At the r²SCAN+rVV10 level, orthorhombic In4Sb3P (space group Pmm2) shows a density of 5.52 g/cm³, an energy above competing phases of 25 meV/atom, a cohesive energy of 3.03 eV/atom and a states at Fermi level of 0.00 per eV per atom. At the r²SCAN+U level, orthorhombic TlCuO (space group Cmcm) shows a density of 8.26 g/cm³ and an energy above competing phases of 64 meV/atom. According to r²SCAN+rVV10, Na3Li2SrNbNiAs4 (space group Pm) has a density of 4.00 g/cm³, an energy above competing phases of 123 meV/atom and a cohesive energy of 3.37 eV/atom. At the DFT (r2SCAN) level, tetragonal Ta2Nb6O (space group I4/mmm) shows a density of 10.23 g/cm³, an energy above competing phases of 22 meV/atom, a cohesive energy of 6.85 eV/atom and a states at Fermi level of 0.81 per eV per atom. According to DFT (r2SCAN), Al2GeSiAs2 (space group P3m1) has a density of 3.76 g/cm³ and a cohesive energy of 3.94 eV/atom. According to DFT (r2SCAN), rhombohedral Sc2BS (space group R-3m) has a density of 3.36 g/cm³, an energy above competing phases of 227 meV/atom, a cohesive energy of 5.50 eV/atom and a states at Fermi level of 0.48 per eV per atom. According to vdW-DF-cx, rhombohedral ScSbSe3 (space group R3m) has a density of 5.38 g/cm³ and an energy above competing phases of 28 meV/atom. According to r²SCAN+rVV10, tetragonal Ba3LaZr2Ti2N8 (space group P4mm) has a density of 5.99 g/cm³, an energy above competing phases of 71 meV/atom, a cohesive energy of 6.03 eV/atom and a states at Fermi level of 0.24 per eV per atom. Experiment gives UFeC2 (P4/nmm) a density of 11.52 g/cm³ (tetragonal, X-ray). According to DFT (r2SCAN), tetragonal UFeC2 (space group P4/nmm) has a density of 11.39 g/cm³ and a cohesive energy of 6.48 eV/atom. According to r²SCAN+rVV10, monoclinic CsInTe2 (space group C2/c) has a density of 4.87 g/cm³, an energy above competing phases of -66 meV/atom and a cohesive energy of 3.02 eV/atom. According to DFT (r2SCAN), rhombohedral LaScTe2 (space group R-3m) has a density of 6.16 g/cm³, an energy above competing phases of 53 meV/atom, a cohesive energy of 4.66 eV/atom and a states at Fermi level of 0.70 per eV per atom. According to DFT (r2SCAN), HfTi2B6 (space group P6/mmm) has a density of 6.97 g/cm³, an energy above competing phases of 11 meV/atom, a cohesive energy of 6.96 eV/atom and a states at Fermi level of 0.12 per eV per atom.